{"formula": "LaPdAu4", "sg": "F-43m, No. 216", "xc": "DFT-r2SCAN", "electric field gradient (EFG) Vzz at lanthanum nuclei [×10²¹ V/m²]": 0.00, "electric field gradient (EFG) Vzz at palladium nuclei [×10²¹ V/m²]": 0.00}
{"formula": "Zr2CSb", "sg": "P6_3/mmc, No. 194", "xc": "DFT-r2SCAN", "electric field gradient (EFG) Vzz at zirconium nuclei [×10²¹ V/m²]": 2.42, "Zr quadrupolar asymmetry parameter ηQ": 0.00, "modulus of the zirconium nuclear quadrupole coupling e²Qq/h [MHz]": 10.3, "highest Zr NQR frequency [MHz]": 3.09, "electric field gradient (EFG) Vzz at carbon nuclei [×10²¹ V/m²]": 0.09, "C quadrupolar asymmetry parameter ηQ": 0.00}
{"formula": "La4GaSiN", "sg": "Cmcm", "xc": "DFT-r2SCAN", "electric field gradient (EFG) Vzz at nitrogen nuclei [×10²¹ V/m²]": 3.69, "N quadrupolar asymmetry parameter ηQ": 0.03, "modulus of the nitrogen nuclear quadrupole coupling e²Qq/h [MHz]": 1.82, "highest N NQR frequency [MHz]": 1.38}
{"formula": "RbAcSiTe4", "sg": "P2_1/m, No. 11", "xc": "r²SCAN+rVV10", "electric field gradient (EFG) Vzz at rubidium nuclei [×10²¹ V/m²]": 1.99, "Rb quadrupolar asymmetry parameter ηQ": 0.64, "modulus of the rubidium nuclear quadrupole coupling e²Qq/h [MHz]": 6.42, "highest Rb NQR frequency [MHz]": 3.42, "electric field gradient (EFG) Vzz at actinium nuclei [×10²¹ V/m²]": -16.7, "Ac quadrupolar asymmetry parameter ηQ": 0.67}
{"formula": "Fe2Co3Pt4", "sg": "C2/m, No. 12", "xc": "DFT-r2SCAN", "electric field gradient (EFG) Vzz at iron nuclei [×10²¹ V/m²]": 1.18, "Fe quadrupolar asymmetry parameter ηQ": 0.84}
{"formula": "Sc9Sn3C2", "sg": "P-3m1, No. 164", "xc": "DFT-r2SCAN", "electric field gradient (EFG) Vzz at carbon nuclei [×10²¹ V/m²]": -0.02}
{"formula": "C20H30N2O6P2", "sg": "P-1, No. 2", "xc": "r²SCAN+rVV10", "electric field gradient (EFG) Vzz at phosphorus nuclei [×10²¹ V/m²]": -5.30, "P quadrupolar asymmetry parameter ηQ": 0.76, "electric field gradient (EFG) Vzz at nitrogen nuclei [×10²¹ V/m²]": -9.55, "N quadrupolar asymmetry parameter ηQ": 0.25, "modulus of the nitrogen nuclear quadrupole coupling e²Qq/h [MHz]": 4.72, "highest N NQR frequency [MHz]": 3.84}
{"formula": "SrCd2CoF8", "sg": "P2/m, No. 10", "xc": "r²SCAN+U", "electric field gradient (EFG) Vzz at strontium nuclei [×10²¹ V/m²]": -0.75, "Sr quadrupolar asymmetry parameter ηQ": 0.56, "modulus of the strontium nuclear quadrupole coupling e²Qq/h [MHz]": 5.50, "highest Sr NQR frequency [MHz]": 0.894, "electric field gradient (EFG) Vzz at cadmium nuclei [×10²¹ V/m²]": 2.05, "Cd quadrupolar asymmetry parameter ηQ": 0.35}
{"formula": "LaYPd4Ga2", "sg": "P-6m2, No. 187", "xc": "DFT-r2SCAN", "electric field gradient (EFG) Vzz at lanthanum nuclei [×10²¹ V/m²]": -11.9, "La quadrupolar asymmetry parameter ηQ": 0.00, "modulus of the lanthanum nuclear quadrupole coupling e²Qq/h [MHz]": 59.2, "highest La NQR frequency [MHz]": 12.7, "electric field gradient (EFG) Vzz at yttrium nuclei [×10²¹ V/m²]": -4.15, "Y quadrupolar asymmetry parameter ηQ": 0.00}
{"formula": "K2LaCeTe4", "sg": "P2/m", "xc": "r²SCAN+rVV10", "electric field gradient (EFG) Vzz at lanthanum nuclei [×10²¹ V/m²]": 1.81, "La quadrupolar asymmetry parameter ηQ": 0.15, "modulus of the lanthanum nuclear quadrupole coupling e²Qq/h [MHz]": 9.01, "highest La NQR frequency [MHz]": 1.93}
{"formula": "TlTaBr6", "sg": "C2/c", "xc": "r²SCAN+rVV10", "electric field gradient (EFG) Vzz at thallium nuclei [×10²¹ V/m²]": 4.71, "Tl quadrupolar asymmetry parameter ηQ": 0.21, "electric field gradient (EFG) Vzz at tantalum nuclei [×10²¹ V/m²]": -4.78, "Ta quadrupolar asymmetry parameter ηQ": 0.60, "modulus of the tantalum nuclear quadrupole coupling e²Qq/h [MHz]": 366, "highest Ta NQR frequency [MHz]": 75.6}
{"formula": "Rb2CeAc2O6", "sg": "C2/m, No. 12", "xc": "DFT-r2SCAN", "electric field gradient (EFG) Vzz at rubidium nuclei [×10²¹ V/m²]": -7.27, "Rb quadrupolar asymmetry parameter ηQ": 0.17, "modulus of the rubidium nuclear quadrupole coupling e²Qq/h [MHz]": 23.5, "highest Rb NQR frequency [MHz]": 11.8, "electric field gradient (EFG) Vzz at cerium nuclei [×10²¹ V/m²]": 23.3, "Ce quadrupolar asymmetry parameter ηQ": 0.13}
{"formula": "Ca2Pt4CuP3", "sg": "P-4m2, No. 115", "xc": "DFT-r2SCAN", "electric field gradient (EFG) Vzz at calcium nuclei [×10²¹ V/m²]": -0.27, "Ca quadrupolar asymmetry parameter ηQ": 0.09, "modulus of the calcium nuclear quadrupole coupling e²Qq/h [MHz]": 0.266, "highest Ca NQR frequency [MHz]": 0.057, "electric field gradient (EFG) Vzz at copper nuclei [×10²¹ V/m²]": 1.07, "Cu quadrupolar asymmetry parameter ηQ": 0.00}
{"formula": "Y2Ag3BiSe6", "sg": "C2/m, No. 12", "xc": "DFT-r2SCAN", "electric field gradient (EFG) Vzz at yttrium nuclei [×10²¹ V/m²]": 1.50, "Y quadrupolar asymmetry parameter ηQ": 0.28, "electric field gradient (EFG) Vzz at bismuth nuclei [×10²¹ V/m²]": 4.47, "Bi quadrupolar asymmetry parameter ηQ": 0.46, "modulus of the bismuth nuclear quadrupole coupling e²Qq/h [MHz]": 45.6, "highest Bi NQR frequency [MHz]": 7.47}
{"formula": "RaThP2", "sg": "R-3m, No. 166", "xc": "r²SCAN+rVV10", "electric field gradient (EFG) Vzz at radium nuclei [×10²¹ V/m²]": -23.4, "Ra quadrupolar asymmetry parameter ηQ": 0.00, "electric field gradient (EFG) Vzz at thorium nuclei [×10²¹ V/m²]": 10.9, "Th quadrupolar asymmetry parameter ηQ": 0.00, "modulus of the thorium nuclear quadrupole coupling e²Qq/h [MHz]": 819, "highest Th NQR frequency [MHz]": 246}
{"formula": "La2CoPtC", "sg": "P4/mmm, No. 123", "xc": "DFT-r2SCAN", "electric field gradient (EFG) Vzz at lanthanum nuclei [×10²¹ V/m²]": -28.3, "La quadrupolar asymmetry parameter ηQ": 0.33, "modulus of the lanthanum nuclear quadrupole coupling e²Qq/h [MHz]": 141, "highest La NQR frequency [MHz]": 29.8, "electric field gradient (EFG) Vzz at cobalt nuclei [×10²¹ V/m²]": -8.42, "Co quadrupolar asymmetry parameter ηQ": 0.07}
{"formula": "CsVS3", "sg": "P-1, No. 2", "xc": "r²SCAN+rVV10", "electric field gradient (EFG) Vzz at cesium nuclei [×10²¹ V/m²]": 4.78, "Cs quadrupolar asymmetry parameter ηQ": 0.51, "modulus of the cesium nuclear quadrupole coupling e²Qq/h [MHz]": 0.396, "highest Cs NQR frequency [MHz]": 0.083, "electric field gradient (EFG) Vzz at vanadium nuclei [×10²¹ V/m²]": -4.68, "V quadrupolar asymmetry parameter ηQ": 0.54}
{"formula": "SrZn2Ge2", "sg": "I4/mmm, No. 139", "xc": "DFT-r2SCAN", "electric field gradient (EFG) Vzz at strontium nuclei [×10²¹ V/m²]": 1.39, "Sr quadrupolar asymmetry parameter ηQ": 0.00, "modulus of the strontium nuclear quadrupole coupling e²Qq/h [MHz]": 10.3, "highest Sr NQR frequency [MHz]": 1.71, "electric field gradient (EFG) Vzz at zinc nuclei [×10²¹ V/m²]": -3.08, "Zn quadrupolar asymmetry parameter ηQ": 0.00}
{"formula": "CaLaGa", "sg": "P6_3/mmc, No. 194", "xc": "DFT-r2SCAN", "electric field gradient (EFG) Vzz at calcium nuclei [×10²¹ V/m²]": -0.12, "Ca quadrupolar asymmetry parameter ηQ": 0.00, "modulus of the calcium nuclear quadrupole coupling e²Qq/h [MHz]": 0.115, "highest Ca NQR frequency [MHz]": 0.025, "electric field gradient (EFG) Vzz at lanthanum nuclei [×10²¹ V/m²]": -5.55, "La quadrupolar asymmetry parameter ηQ": 0.00}
{"formula": "BaCaPd2In2", "sg": "P-3m1, No. 164", "xc": "DFT-r2SCAN", "electric field gradient (EFG) Vzz at indium nuclei [×10²¹ V/m²]": 10.7, "In quadrupolar asymmetry parameter ηQ": 0.00, "modulus of the indium nuclear quadrupole coupling e²Qq/h [MHz]": 199, "highest In NQR frequency [MHz]": 33.1}
{"formula": "NiCo3O8", "sg": "R-3m, No. 166", "xc": "r²SCAN+U+rVV10", "electric field gradient (EFG) Vzz at nickel nuclei [×10²¹ V/m²]": -2.53, "Ni quadrupolar asymmetry parameter ηQ": 0.22, "modulus of the nickel nuclear quadrupole coupling e²Qq/h [MHz]": 9.93, "highest Ni NQR frequency [MHz]": 5.00, "electric field gradient (EFG) Vzz at cobalt nuclei [×10²¹ V/m²]": 13.5, "Co quadrupolar asymmetry parameter ηQ": 0.06}
{"formula": "TaNb4W3", "sg": "Pmna, No. 53", "xc": "DFT-r2SCAN", "electric field gradient (EFG) Vzz at tantalum nuclei [×10²¹ V/m²]": 11.5, "Ta quadrupolar asymmetry parameter ηQ": 0.81, "modulus of the tantalum nuclear quadrupole coupling e²Qq/h [MHz]": 880, "highest Ta NQR frequency [MHz]": 175}
{"formula": "SrHg2Sn2", "sg": "C2/m, No. 12", "xc": "DFT-r2SCAN", "electric field gradient (EFG) Vzz at strontium nuclei [×10²¹ V/m²]": 1.84, "Sr quadrupolar asymmetry parameter ηQ": 0.09, "modulus of the strontium nuclear quadrupole coupling e²Qq/h [MHz]": 13.6, "highest Sr NQR frequency [MHz]": 2.26}
{"formula": "La2AgSi", "sg": "Amm2, No. 38", "xc": "DFT-r2SCAN", "electric field gradient (EFG) Vzz at silver nuclei [×10²¹ V/m²]": 13.9, "Ag quadrupolar asymmetry parameter ηQ": 0.14, "electric field gradient (EFG) Vzz at silicon nuclei [×10²¹ V/m²]": -1.83, "Si quadrupolar asymmetry parameter ηQ": 0.64}
{"formula": "CaEu2AsBr3", "sg": "P4/mmm, No. 123", "xc": "r²SCAN+rVV10", "electric field gradient (EFG) Vzz at calcium nuclei [×10²¹ V/m²]": -4.18, "Ca quadrupolar asymmetry parameter ηQ": 0.00, "modulus of the calcium nuclear quadrupole coupling e²Qq/h [MHz]": 4.12, "highest Ca NQR frequency [MHz]": 0.883, "electric field gradient (EFG) Vzz at europium nuclei [×10²¹ V/m²]": -17.5, "Eu quadrupolar asymmetry parameter ηQ": 0.08}
{"formula": "Sc2NiGe2", "sg": "P4/mbm, No. 127", "xc": "DFT-r2SCAN", "electric field gradient (EFG) Vzz at scandium nuclei [×10²¹ V/m²]": -1.87, "Sc quadrupolar asymmetry parameter ηQ": 0.05, "modulus of the scandium nuclear quadrupole coupling e²Qq/h [MHz]": 9.97, "highest Sc NQR frequency [MHz]": 2.14, "electric field gradient (EFG) Vzz at nickel nuclei [×10²¹ V/m²]": -6.24, "Ni quadrupolar asymmetry parameter ηQ": 0.00}
{"formula": "Ta5Ge", "sg": "Cmmm, No. 65", "xc": "DFT-r2SCAN", "electric field gradient (EFG) Vzz at germanium nuclei [×10²¹ V/m²]": 1.58, "Ge quadrupolar asymmetry parameter ηQ": 0.98, "modulus of the germanium nuclear quadrupole coupling e²Qq/h [MHz]": 7.47, "highest Ge NQR frequency [MHz]": 1.14}
{"formula": "CaLa2Cu", "sg": "P4mm, No. 99", "xc": "DFT-r2SCAN", "electric field gradient (EFG) Vzz at calcium nuclei [×10²¹ V/m²]": -0.44, "Ca quadrupolar asymmetry parameter ηQ": 0.00, "modulus of the calcium nuclear quadrupole coupling e²Qq/h [MHz]": 0.430, "highest Ca NQR frequency [MHz]": 0.092, "electric field gradient (EFG) Vzz at copper nuclei [×10²¹ V/m²]": -0.98, "Cu quadrupolar asymmetry parameter ηQ": 0.00}
{"formula": "CmTiO3", "sg": "Pnma, No. 62", "xc": "r²SCAN+U", "electric field gradient (EFG) Vzz at titanium nuclei [×10²¹ V/m²]": 6.38, "Ti quadrupolar asymmetry parameter ηQ": 0.75, "modulus of the titanium nuclear quadrupole coupling e²Qq/h [MHz]": 38.1, "highest Ti NQR frequency [MHz]": 7.67}
{"formula": "Ag4Au3Zn", "sg": "C2/m, No. 12", "xc": "DFT-r2SCAN", "electric field gradient (EFG) Vzz at zinc nuclei [×10²¹ V/m²]": -1.09, "Zn quadrupolar asymmetry parameter ηQ": 0.33, "modulus of the zinc nuclear quadrupole coupling e²Qq/h [MHz]": 3.23, "highest Zn NQR frequency [MHz]": 0.949}
{"formula": "NaMnAlF6", "sg": "P-31c, No. 163", "xc": "r²SCAN+U", "electric field gradient (EFG) Vzz at sodium nuclei [×10²¹ V/m²]": 0.71, "Na quadrupolar asymmetry parameter ηQ": 0.00, "modulus of the sodium nuclear quadrupole coupling e²Qq/h [MHz]": 1.77, "highest Na NQR frequency [MHz]": 0.887, "electric field gradient (EFG) Vzz at manganese nuclei [×10²¹ V/m²]": 1.28, "Mn quadrupolar asymmetry parameter ηQ": 0.00}
{"formula": "Gd2Zn2SbAsO2", "sg": "P4mm, No. 99", "xc": "DFT-r2SCAN", "electric field gradient (EFG) Vzz at oxygen nuclei [×10²¹ V/m²]": -0.25, "O quadrupolar asymmetry parameter ηQ": 0.33, "modulus of the oxygen nuclear quadrupole coupling e²Qq/h [MHz]": 0.158, "highest O NQR frequency [MHz]": 0.046}